Calculated properties

Ir3B2 (Fdd2) was studied in Eliashberg theory (on r2SCAN's linear response, with PBEsol's spin-orbit correction), where its Sommerfeld coefficient γ in r2SCAN, with any correction for spin-orbit coupling equals 10.46 mJ/(mol K²), its superconducting temperature by anisotropic Eliashberg theory in r2SCAN, with any correction for spin-orbit coupling equals 2.6 K, its electron-phonon coupling λ equals 0.56, its superconducting temperature by isotropic Eliashberg theory equals 2.1 K, its spread of the superconducting gap over the Fermi surface in r2SCAN, with any correction for spin-orbit coupling equals 50 % and its London penetration depth without defects in r2SCAN, with any correction for spin-orbit coupling equals 73 nm.

Zr2Ni2Pd (Immm) (spin-orbit: if heavy) was studied in r2SCAN with the coupling to phonons, where its Sommerfeld coefficient γ in r2SCAN, with any correction for spin-orbit coupling equals 17.50 mJ/(mol K²).